We ran r²SCAN on Ba2O4Th (Pbam) and found that its energy of formation is -3.4 eV per atom. When Al3Cu3Ti2 (Pmmm) is calculated with r²SCAN, the energy of formation is -0.3 eV per atom. We ran r²SCAN on Cs3Nb5O14 (P31m) and found that its energy of formation is -2.8 eV per atom. We ran r²SCAN on Ta5VMn4 (P4/mmm) and found that its energy of formation is -0.1 eV per atom. We ran r²SCAN on C14 Laves phase Tc2Zr and found that its energy of formation is -0.4 eV per atom. We ran r2SCAN+U+rVV10 on Br4KV (P-1) and found that its energy of formation is -1.3 eV per atom. When FrGdMnSe3 (Cmcm) is calculated with r2SCAN+rVV10, the energy of formation is -1.7 eV per atom. When AgCu3Ge4La2 (P-4m2) is calculated with r²SCAN, the energy of formation is -0.5 eV per atom. When Au2BiGa (R-3m) is calculated with r²SCAN, the energy of formation is -0.1 eV per atom. We ran r²SCAN on GeRh7 (Fm-3m) and found that its energy of formation is -0.1 eV per atom. When Au3Ga4PtY2 (P-4m2) is calculated with r²SCAN, the energy of formation is -0.7 eV per atom. We ran r2SCAN+rVV10 on BiNd2Rb3Se6 (C2/m) and found that its energy of formation is -1.7 eV per atom. We ran r²SCAN on BaCuS3Sc (Cmcm) and found that its energy of formation is -1.9 eV per atom. When PdPtRhSn (F-43m) is calculated with r²SCAN, the energy of formation is -0.3 eV per atom. We ran r²SCAN on copper (Cu) (P6/mmm) and found that its energy of formation is 0.1 eV per atom. When Zr2Fe3Co (P63/mmc) is calculated with r²SCAN, the energy of formation is -0.2 eV per atom. We ran r²SCAN on Pd2PtBi (Pmma) and found that its energy of formation is -0.2 eV per atom. When Ca8As5At (I-4) is calculated with r2SCAN+rVV10, the energy of formation is -1.4 eV per atom. We ran r²SCAN on LaMg9Al3 (C2/m) and found that its energy of formation is -0.1 eV per atom. We ran r²SCAN on Au2GeSn (R-3m) and found that its energy of formation is 0.0 eV per atom. We ran r²SCAN on BaO4ScY (Pnma) and found that its energy of formation is -3.6 eV per atom. We ran r²SCAN on As2Mg2Rh5Zn (P4/mbm) and found that its energy of formation is -0.5 eV per atom. When NiP8W (P-31c) is calculated with r²SCAN, the energy of formation is -0.3 eV per atom. When Rb3S6Sc2U (C2/m) is calculated with r2SCAN+rVV10, the energy of formation is -1.9 eV per atom. We ran r²SCAN on Fe3P4Pt (Pm) and found that its energy of formation is -0.4 eV per atom. We ran r²SCAN on Rb2BaPuF8 (I-4m2) and found that its energy of formation is -3.7 eV per atom. We ran r2SCAN+U on MoNbO6V (C2/c) and found that its energy of formation is -2.5 eV per atom. We ran r2SCAN+rVV10 on La2GaAlBr2 (P3m1) and found that its energy of formation is -1.4 eV per atom. When AsP2S3Y6 (C2/m) is calculated with r²SCAN, the energy of formation is -2.1 eV per atom. When As2BiLa4Te (P2/m) is calculated with r2SCAN+rVV10, the energy of formation is -1.7 eV per atom. We ran r²SCAN on NdCo12B6 (R-3m) and found that its energy of formation is -0.2 eV per atom. When Ca3CuSr (Pm-3m) is calculated with r²SCAN, the energy of formation is 0.0 eV per atom.